- (0001) face of beta-Si3N4 carrying 6.0 NH2 sites and 6.0 NH sites per nm², band of the symmetric N-H stretch of NH2 bonded to Mo (one mode per cell) at the reacting site after the step N-MoCl4* + NH3 → N-MoCl3(NH2)* + HCl (earlier: MoCl5 binds at N-H and loses Cl as HCl; one surface proton had also moved), supercell cross-section 1.5 nm²: rev-vdW-DF2 (remark: such values missed their lab check in r2SCAN+rVV10; the product may have lower forms) harmonic frequency 3360 cm^-1
- Si, single vacancy adjacent to a H interstitial (V_Si–H_i), charge 0, Cs symmetry, local vibrational mode: the 3rd highest of 3, a bend or wag of H across its bond to Si: RPBE at r2SCAN's lattice harmonic frequency calculated in the 64-atom host supercell with one k-point 559 cm^-1
- ferroelectric orthorhombic HfO2, H interstitial adjacent to a H interstitial (H_i–H_i), charge 0, C1 symmetry, local vibrational mode: the highest of 4, mainly a stretch of H-H: r2SCAN meta-GGA harmonic vibrational frequency 4200 cm^-1, harmonic frequency with both H atoms of the defect replaced by D 2971 cm^-1
- alpha-quartz SiO2, C at the Si position adjacent to Mg at the Si position (CSi–MgSi), charge -2, C1 symmetry, local vibrational mode: the 3rd highest of 4, in a phonon gap: RPBE at r2SCAN's lattice (remark: its lab check passed, but had no case like this) harmonic vibrational frequency 907 cm^-1
- hydroxylated α-Al2O3(0001) surface with 15.3 bridging OH groups per nm², band of the O-H stretch of hydrogen-bonded OH bonded to two Al (the lower in wavenumber of 2 such; one mode per cell) at the reacting site after the step O-H* + MoCl5 → O-MoCl4* + HCl, supercell cross-section 1.4 nm²: r2SCAN+rVV10 (remark: such values missed their lab check in r2SCAN+rVV10; the product may have lower forms) harmonic frequency 3576 cm^-1, harmonic vibrational frequency upon H-to-D isotopic substitution 2603 cm^-1
- 4H-SiC in No. 186, C on the Si site adjacent to Sc at the Si position (CSi–ScSi), 4H polytype, charge 0, Cs symmetry, local vibrational mode: the highest of 4, mainly a stretch of C-C: HSE06 at r2SCAN's lattice harmonic vibrational frequency 1294 cm^-1
- GaN(0001) with three NH2 and one NH3 per four surface Ga atoms (one adsorbate on each), band of the rock of NH2 bonded to Ga (mixed with the rock of NH3 bonded to Ga; wag of NH2 bonded to Ga; the highest in wavenumber of 3 such; one mode per cell), supercell cross-section 1.0 nm²: rev-vdW-DF2 (remark: the slab has an unscreened polarization field) harmonic frequency 908 cm^-1